First-principles data

Q: What does scalar-relativistic MP2 give for a pair of neutral Ag and Pt atoms in vacuum (vs. Ecm, classical scattering on the repulsive part of V(r), lowest state found) (remark: not checked against measurements)?
A: The transport cross-section σtr at E = 100 eV is 5.42 Å² and the transport cross-section σtr at E = 300 eV is 3.57 Å².

Q: What does HSE06 give for the F_Te defect in rhombohedral antimony(III) telluride (Wyckoff 3a site, 6-fold coordinated by Sb, mean neighbour distance 3.16 Å)?
A: The nearest-neighbour distance dNN of F (neighbour: Sb), charge +1 is 2.23 angstrom, the displacement of F from the lattice site in charge state +1 is 1.18 angstrom, the nearest-neighbour distance dNN of F (neighbour: Sb), charge -1 is 2.23 angstrom and the displacement of F from the lattice site in charge state -1 is 1.25 angstrom.

Task: estimate the r2SCAN+rVV10 result for lone Ti atom on a substrate-free h-BN monolayer with a four-atom hole left by taking out one N and its three nearest neighbours (at its adsorption site).
Answer: Bader charge of Ti 2.07 e, Hirshfeld magnetic moment of Ti 0.01 μ_B, total magnetic moment 2 μ_B, minimum Ti–N separation 1.88 angstrom and minimum Ti–B separation 2.58 angstrom

Task: estimate the LDA result for rutile TiO2 with 2 Al_Ti and 1 V_O per 16-f.u. cell (single-domain (101) thin film coherent with RuO2, at 0 K and constant strain, energetically preferred among sampled configurations, P1 structure, axes of the rutile parent cell) (remark: the same calculation in r2SCAN+rVV10 missed its lab check; the rutile cell can't hold a distortion that may lower it; functionals disagree over twofold along one direction; for one orientation of the dopants; the cell is polar, so this may be a frozen ferroelectric's response; undoped rutile TiO2 comes out much too soft).
Answer: smallest principal component of the static permittivity tensor 56.1, median eigenvalue of the static permittivity tensor εs 81.4 and maximum principal static relative permittivity 278

Task: estimate the harmonic transition-state theory on RPBE//rev-vdW-DF2 result for the reaction of adsorbed RhF6 with adsorbed SiH3 to form adsorbed RhF5 and SiH3F on silicon-terminated RhSi(011) (MnP-type structure with b < a < c) (remark: only an estimate, as no saddle converged).
Answer: log10 of the forward rate constant in site⁻¹ s⁻¹ at 200 °C and unit coverages 7.1, log10 of the forward rate constant in site⁻¹ s⁻¹ at 300 °C and unit coverages 8.0, log10 of the forward rate constant in site⁻¹ s⁻¹ at 400 °C and unit coverages 8.7 and log₁₀(k_−1/s⁻¹), reverse step, per site with θ = 1 for each reacting adsorbate, T = 300 °C -4.7

Task: estimate the HSE06 result for the (Ga_Sn–V_O) defect complex in cassiterite (tin dioxide) (ground-state structure at each charge state q) (remark: the supercell may bias an open shell's anisotropy; not checked against measurements).
Answer: gradient of formation energy against tensile biaxial strain, (001) plane, charge +2, p-type limit (EF at VBM) 47 meV/%, strain derivative of the defect formation energy for uniaxial stress along [100] (tensile strain positive), charge state +2, EF at the VBM, minimum over defect orientations 7 meV/% and formation energy change per unit tensile strain under [100] uniaxial stress, highest value over orientations, q = +2, EF at the valence band maximum 12 meV/%

Task: estimate the scalar-relativistic LDA result for a pair of neutral V and Sb atoms in vacuum (lowest electronic state found, relative to the separated-atom limit) (remark: not checked against measurements).
Answer: E_int at R = 1.2 Å 69.77 eV, E_int at R = 1.3 Å 44.79 eV, E_int at R = 1.4 Å 28.63 eV, E_int at R = 1.5 Å 17.80 eV, E_int at R = 1.6 Å 10.62 eV and E_int at R = 1.8 Å 2.395 eV

Q: What does rev-vdW-DF2//r2SCAN+rVV10 give for the reaction HfCp(NMe2)3 → Hf(C5H5)(NMe2)2* + NMe2* (HfCp(NMe2)3 = (cyclopentadienyl)tris(dimethylamido)hafnium) on clean (110) surface of tungsten (lateral cell area: 1.13 nm²) (remark: r2SCAN+rVV10 missed its lab check on barriers; crowded by its periodic images)?
A: The ETS relative to the separated reactants is -2.38 eV.

Task: estimate the rev-vdW-DF2//r2SCAN+rVV10 result for the ligand transfer F* + SiBr4 → Br* + SiFBr3, which hands Br to the added Al atom (originally bonded to 5 F) on α-AlF3(01-12) with one added AlF3 unit (1.92 nm² cell) (remark: r2SCAN+rVV10 missed its lab check on barriers; a higher saddle may lie on the way; a lower path may exist; the barrier may be largely the molecule's release from another site).
Answer: Ea from the adsorbed state 1.26 eV, transition state energy with respect to the separated reactants 0.69 eV, backward barrier from the adsorbed product state 1.01 eV and overall energy barrier, desorption included (largest energy rise from any state to any later state) 1.26 eV

Q: What does PBE0-D3(BJ) give for the gas-phase reaction Pb(NMe2)4 → PbH(NMe2)3 + MeN=CH2 (remark: not checked against measurements)?
A: The 298 K reaction enthalpy is 77.5 kJ mol⁻¹ and the reaction entropy at 298 K and 1 bar is 186 J/(mol K).

Q: What does a collision-limit estimate on PBE0-D3(BJ) give for the gas-phase reaction [Sr(Me-amd)2]2 → 2 Sr(Me-amd)2 (Me-amd: N,N'-dimethylacetamidinato) (remark: not checked against measurements)?
A: The log10(k∞,max/s⁻¹) at 200 °C is -1.3, the log10(k∞,max/s⁻¹) at 300 °C is 2.3 and the log10(k∞,max/s⁻¹) at 400 °C is 4.8.

Task: estimate the B2GP-PLYP-D3(BJ)//ωB97X-D3(BJ) result for the vapor-phase elimination of atomic H from MoH6 to give MoH5 (remark: not checked against measurements).
Answer: dissociation energy at 0 K 2.55 eV

Q: What does scalar-relativistic r2SCAN give for a pair of neutral He and Ir atoms in vacuum (lowest state identified, spin-unrestricted SCF) (remark: spin-contaminated, so the true ground state's may differ)?
A: The net number of unpaired spins at a separation of 1.6 Å is 1.

Task: estimate the harmonic transition-state theory on r2SCAN+rVV10//rev-vdW-DF2 result for the reaction Al(Cp)* → Al* + (Cp)* on Al-terminated Al3Ta(110) (remark: the same calculation in rev-vdW-DF2 missed its lab check on barriers).
Answer: log10(k1/s⁻¹), forward step, T = 200 °C 8.6, log10(k1/s⁻¹), forward step, T = 300 °C 9.4, log10(k1/s⁻¹), forward step, T = 400 °C 9.9, log₁₀(k_−1/s⁻¹), reverse step, per site with θ = 1 for each reacting adsorbate, T = 300 °C 8.4 and log10 of the fraction of gas-phase collisions with the surface that lead to reaction at 300 °C 0.0

Task: estimate the HSE06 on r2SCAN geometries result for a Zn atom (neighbours O at 1.89, 1.94 and 1.98 Å; nearest metal Zn at 2.72 Å; 1.92 Å from the defect) with the most spin in its sphere at an O vacancy (charge +1; the missing O was bonded to 4 Zn; nearest metals Zn at 1.9 Å, Zn at 1.9 Å, Zn at 2.0 Å, Zn at 2.4 Å and Zn at 3.4 Å) in amorphous InZnO_x (In/Zn = 1/2) (remark: a learned potential made the glass; it may ionize in a larger cell; this form is never the stable one in HSE06).
Answer: local s spin magnetization inside the PAW sphere 0.029 electrons, on-site p spin magnetisation within the PAW radius 0.035 electrons and spin-up minus spin-down d occupation in the atom's PAW sphere 0.010 electrons

Q: What does r2SCAN-D4//ωB97X-D3(BJ) give for the gas-phase dissociative ionization e⁻ + IrCp(cod) → Ir(cod) + Cp⁺ + 2 e⁻ (cod: 1,5-cyclooctadiene) (remark: not checked against measurements)?
A: The thermodynamic energy threshold E_thr at 0 K is 12.97 eV.

Task: estimate the DLPNO-CCSD(T)/CBS//B3LYP-D4 plus ωB97M-V/SMD solvation result for HF + SiH2(OH)(SnH3) → SiH2F(OH) + SnH4 (in water) (undissociated solutes at 1 mol L⁻¹ in pure water, no explicit solvent molecules) (remark: checked against only a few measurements; the continuum hydrates HF too weakly).
Answer: ΔG_rxn at 25 °C -126.3 kJ mol⁻¹

Task: estimate the PBE0-D3(BJ)//ωB97X-D3(BJ) result for the gas-phase ion-pair formation e⁻ + SiHMe(OEt)2 → SiHMe(OEt)⁺ + OEt⁻ + e⁻ (remark: not checked against measurements).
Answer: thermodynamic energy threshold E_thr at 0 K 9.73 eV

Task: estimate the r2SCAN + T-matrix and Boltzmann transport result for the Au_Si defect in 4H-silicon carbide in P63mc, #186 (4H polytype, hexagonal silicon site, q = -1, 2 unpaired spins, without phonon-carrier scattering, defect density 1e20 cm⁻³, orientation-averaged) (remark: this method missed its lab check on dopants that give free carriers; the defect's scattering is probably a little low; leaves out scattering by the defect's spin or reorientation; the force constants are rough; sensitive to a small gap between the defect's levels).
Answer: kL (T = 200 K) 105 W m⁻¹ K⁻¹, kL (T = 400 K) 75.5 W m⁻¹ K⁻¹ and kL (T = 600 K) 59.8 W m⁻¹ K⁻¹

Q: What does r2SCAN+rVV10 give for a single Au adatom on Si(100)-(2×1), with one H on each dimer atom (remark: this method missed its lab check on barriers)?
A: The hopping diffusion barrier E_hop along the lowest-barrier direction is 0.909 eV.

Task: estimate the HSE06-D3(BJ)//r2SCAN+rVV10 result for isopropoxodimethylaluminium adsorbed on methylated amorphous SiO2 with 2.8 Si-CH3/nm² and 1.4 OH/nm² (model of SiOCH) (lateral cell area: 1.45 nm²) (remark: not checked against measurements; one patch of a glass that a learned potential made; the slab may have a lower form).
Answer: ΔE_ads for the molecularly adsorbed state (negative = stable) -1.52 eV

Q: What does r2SCAN give for the Sn_Si defect in sinoite (disilicon dinitride oxide) (overall spin moment 0 μB when the defect charge is 0, 1 μB when it is -1) (remark: one charge is never the lowest (negative U); such values missed their lab check)?
A: The Franck–Condon relaxation energy in charge state 0 after a vertical transition from charge state -1 is 1.71 eV, the Huang-Rhys parameter for charge state 0, from the relaxed geometry of charge state -1 is 63, the effective phonon frequency ħΩ for charge state 0 in the 0/-1 configuration coordinate diagram is 24 meV, the Franck–Condon relaxation energy in charge state -1 after a vertical transition from charge state 0 is 1.48 eV, the Huang-Rhys parameter for charge state -1, from the relaxed geometry of charge state 0 is 44 and the effective phonon frequency ħΩ for charge state -1 in the 0/-1 configuration coordinate diagram is 29 meV.

Task: estimate the LAK ΔSCF on r2SCAN geometries result for an O atom (neighbours In at 2.05 Å (which has 4 O), In at 2.25 Å (6 O), In at 2.27 Å (6 O), Zn at 2.28 Å (4 O); 1.96 Å from the defect) at an O vacancy (charge +2; the missing O was bonded to 1 In and 3 Zn; nearest metals Zn at 1.9 Å, Zn at 2.1 Å, In at 2.2 Å, Zn at 2.5 Å and Zn at 3.6 Å) in amorphous mixed oxide of indium, gallium and zinc in the atomic proportions 1:1:4 (remark: not checked against measurements; a learned potential made the glass; without the cell's charged background, about 0.2 eV higher per unit of positive charge).
Answer: ΔBE(O 1s) relative to the O mean in the defect-free film 0.42 eV

Task: estimate the PBEsol on r2SCAN geometries result for Na on Zn's site at the inversion domain boundary of the type IDB* on (10-10) in ZnO in P63mc (charge -1) (remark: not checked against measurements).
Answer: E_seg at the site nearest the fault plane, negative for binding -0.095 eV